Simulation summary

Ba3Sr2Pd (space group Immm, No. 71) / BEEF-vdW / density of states within about 0.4 eV of the Fermi level 1.094 states/eV per atom
eta-Mn3N2, (110)-oriented surface, 7.9 Å film / r²SCAN (remark: not the ground state) / surface energy 1.0 J/m²
MgCdTeSe (space group Cc, No. 9) / r2SCAN+D3(BJ)+SOC / formation energy -0.9 eV per atom
InGa4BAs6 (space group Pm, No. 6) / GGA-PBEsol / reflectance at 589 nm 41.51 % / refractive index at 589 nm 4.302 / extinction coefficient at 589 nm 1.143 / refractive index at 193 nm 1.118 / extinction coefficient at 193 nm 2.600
Li3Cu2O4 (space group C2/m, No. 12) / GGA-PBEsol / magnetic moment 0.1 μB per atom
TiCoSi (space group P31m, No. 157), Rh_Si (next to 6 Co and 3 Ti), 1 in 9 / HSE06 / density of states within about 0.4 eV of the Fermi level 0.368 states/eV per atom
IrCo2Ni3Si6 (space group Pmm2, No. 25), V_Ir (q = 0), 48-atom cell, from the pure elements / r²SCAN / formation energy 1.7 eV
Hg3Zn3Se2Te4 (space group Cm) / GGA-PBEsol / calculated gap between filled and empty levels 0.000 eV
Cu3AgGe4P4S4 (space group R3m, No. 160) / HSE06 / hole mass (harmonic mean over directions) 0.289 m_e
PdAg2F5 (space group C2/c), (110) surface, 9.6 Å film / GAM / electron affinity 5.6 eV
B2 VRu (space group Pm-3m, No. 221) / HSE06 (remark: doubtful: it includes the strain energy of another functional's geometry) / formation energy -0.3 eV per atom
Mo3VTe8 (space group Imm2, No. 44) / optB88-vdW / density of states within about 0.4 eV of the Fermi level 0.399 states/eV per atom / spin polarisation near the Fermi level -8.60 % / largest spin moment on one atom 0.643 μB